First-principles data

We ran DFT (r2SCAN) on a Ga atom (bonded to 4 O; 3.60 Å from the defect) at interstitial H (charge -1; as H on metal; nearest metals Zn at 1.7 Å, In at 1.9 Å, Ga at 2.9 Å, Zn at 3.4 Å and Zn at 3.5 Å) in amorphous phase of In-Ga-Zn-O with 1:1:2 cation stoichiometry (remark: such values missed their lab check; a learned potential made the glass; usually not the lowest form at this charge; the sign means little, as η is near 1) and found that its quadrupole coupling C_Q of ⁷¹Ga is 10.0 MHz and its field-gradient asymmetry η is 0.98.
When polar orthorhombic (Pca21) Hf0.5Zr0.5O2 with Ga on 3.12% of the cation sites and Ta on 3.12% of the cation sites (stress-free, one quasi-random Hf15Zr15GaTaO64 cell, uniform polarization reversal with the polar and spacer layers swapping roles) is calculated with r2SCAN+rVV10 (remark: not checked against measurements; another path to the same state is lower), the switching barrier is 75.6 meV per formula unit.
We ran DFT (r2SCAN) on an ordered alloy with Y on 1 of 2 Al sites in aluminum nitride in No. 186 (wurtzite, charge-neutral AlYN2 supercell, space group P3m1, Y occupying entire (0001) planes, uniaxial tension along [0001], other stress components relaxed) and found that its transverse strain (perpendicular to the load and to [2-1-10], at 15% tensile strain) is -3.6 %, its transverse strain (perpendicular to the load and to [2-1-10], at 17.5% tensile strain) is -3.8 %, its transverse strain (perpendicular to the load and to [2-1-10], at 20% tensile strain) is -3.8 % and its transverse strain (perpendicular to the load and to [2-1-10], at 22.5% tensile strain) is -3.6 %.
When an Al atom (bonded to 3 O at 1.76 to 1.80 Å and 1 N at 1.86 Å; 0.9 Å into the amorphous Al2O3 from the interface at the N face (000-1) of GaN) in a stack of Al2O3 film on the GaN(0001) substrate is calculated with PBEsol ΔSCF on HSE06 geometries (remark: atoms' shifts narrowly missed their lab check; one small model of the interface; the glass has partly ordered; the frozen core made Al's shifts 12% off in test molecules), the core-level Al 2p binding-energy shift (relative to the mean line inside the amorphous Al2O3) is -0.20 eV, the initial-state part of the Al 2p shift (relative to the mean line inside the amorphous Al2O3) is 0.06 eV and the final-state (screening) part of the Al 2p shift (relative to the mean line inside the amorphous Al2O3) is -0.26 eV.
When oxygen vacancy in amorphous In–Ga–O (In:Ga = 3:1) (model 2 (180 atoms/cell)) is calculated with r2SCAN + transition-state theory (remark: a learned potential made the glass; not checked against measurements), the activation energy of the defect's diffusivity (charge +2, 100 to 400 °C) is 1.48 eV and the log10 of the diffusivity's Arrhenius prefactor in cm²/s (charge +2, 100 to 400 °C) is -1.5.
When hydrogen-occupied oxygen vacancy (one H) in a-In-Ga-Zn-O, metal atomic ratio In:Ga:Zn = 2:1:3 (averaged over sites, Fermi level at EC, chemical potentials from ½O2 and ½H2) is calculated with HSE06 (relaxed in HSE06) (remark: a learned potential made the glass; not checked against measurements; some of its traps are shallow in r2SCAN, and may ionise in a larger cell), the formation energy (charge -1) is 4.45 eV.
We ran r2SCAN+rVV10 on the reaction Ga-O + H2O → Ga-OH + H-O of one molecule with one Ga-O bond in amorphous Ga2O3 (at one 1.89 Å bond picked for a low transition state, with the attacked Ga bonded to 5 O, and the leaving O to 3 Ga at angles of 103° and 118° to the bond) (remark: a learned potential made the glass) and found that its theoretical gap of the cell at Γ (before the molecule comes) is 2.60 eV, its theoretical gap of the cell at Γ (with the molecule beside it, before it reacts) is 2.60 eV, its theoretical gap of the cell at Γ (at the transition state) is 2.62 eV and its theoretical gap of the cell at Γ (in the product) is 2.62 eV.
When the etch step (*Ge)2(*SiH)GeH + H2O(g) → (*Ge)2GeH(OH) + *SiH2 (H2O breaking the Ge-Si dimer bond) on Si0.5Ge0.5(100)-(2×1), with one H on each dimer atom (1.22 nm² cell) is calculated with r2SCAN+rVV10 (remark: this method missed its lab check on barriers; one random arrangement of the alloy), the activation barrier (from the adsorbed state) is 1.54 eV, the transition-state energy (relative to the separated reactants) is 1.29 eV, the reverse barrier is 1.39 eV and the overall barrier (largest rise from any state to a later one) is 1.54 eV.
When the asymmetric 38.2° tilt grain boundary about [111], (0 1 -1)/(-5 8 -3) in fcc Ir is calculated with PBEsol + Landauer transport (remark: the same calculation in r2SCAN missed its lab check), the specific resistance is 0.696 fΩ m², the mean electron reflection probability (incident from the (0 1 -1) grain) is 58.6 %, the mean electron reflection probability (incident from the (-5 8 -3) grain) is 58.3 % and the Landauer conductance per area is 0.8398 ×10¹⁵ S/m².
When the splitting of an adsorbed H2 molecule into 2 H adatoms on H-precovered Rh(211), initial H coverage 15.0 nm⁻² (periodic surface cell of 1.07 square nanometres) is calculated with r2SCAN+rVV10//rev-vdW-DF2 (remark: the same calculation in rev-vdW-DF2 missed its lab check on clean surfaces' barriers; getting through the layer probably has a higher barrier; the slab's lower magnetic state isn't used; the top lies below the separated reactants or products), the reverse activation barrier from the separately adsorbed products is 0.68 eV and the energy of the transition state relative to the gas-phase reactant is -0.30 eV.
We ran DFT-PBEsol on an isolated Au adatom on Pd(111) (remark: the same calculation in r2SCAN+rVV10 missed its lab check on barriers) and found that its hopping diffusion barrier in the easiest direction is 0.137 eV.
We ran CCSD(T)//PBE0-D3(BJ) on the gas-phase reaction Si(nPr)(OMe)3 + H2O → Si(OH)(OMe)3 + C3H8 and found that its reaction enthalpy at 298 K is -113.8 kJ/mol.
When a surface Mo atom (bonded to O, H and 10 Mo; 1.2 Å below the adsorbate-free surface's top heavy atom; one of 2 alike) beside reacted SiH3(NiPr2) (split into C6H16NSi (on O) and H (on Mo)) on p(2×1)-O/Mo(110) (0.5 ML, threefold hollow) (coverage 0.89 × 10¹⁴ cm⁻²) is calculated with r2SCAN ΔSCF on r2SCAN+rVV10 geometries (remark: its lab check passed, but had no case like this; other products may be lower), the core-level Mo 3d5/2 binding energy (from the Fermi level, calibrated to one measured line) is 228.04 eV, the core-level Mo 3d5/2 binding-energy shift (relative to the substrate's own line) is 0.14 eV, the initial-state part of the Mo 3d5/2 shift (relative to the substrate's own line) is 0.28 eV and the final-state (screening) part of the Mo 3d5/2 shift (relative to the substrate's own line) is -0.14 eV.
When Cr_{Co} in face-centered cubic cobalt is calculated with RPBE, the local moment on the solute is -2.4 μB and the change in the total moment from the defect is -6.0 μB.
When the reaction Ru(PhEt)(chd)* → Ru(cyclo[C(CHCH3)CHCHCHCHCH])(chd)* + H* on Ru(0001) precovered with 5.0 H per nm² (1.59 nm² cell, PhEt: ethylbenzene, chd: 1,3-cyclohexadiene) is calculated with rev-vdW-DF2 (remark: this method missed its lab check on clean surfaces' barriers; the search may have missed a lower arrangement of the layer; any barrier to entering the layer is left out), the energy of the transition state relative to the gas-phase reactant is -1.55 eV.
When antipolar Pbca-Hf0.5Zr0.5O2 with 18.8% of the host cations replaced by gadolinium and 4.69% of the oxygen sites left vacant to compensate (no applied stress, one SQS realization with cell contents Hf13Zr13Gd6O61) is calculated with HSE06 on r2SCAN+rVV10 geometries (remark: not checked against measurements; the polar phase is strongly distorted; a more distorted form of the stress-free polar phase is lower; the antipolar phase is strongly distorted; a more distorted form of the stress-free antipolar phase is lower), the energy relative to the polar Pca21 phase is -27.5 meV per formula unit.